Task: estimate the r²SCAN+rVV10 result for Y4Ga4O11 (P1, No. 1).
Answer: volume 11.5 Å³ per atom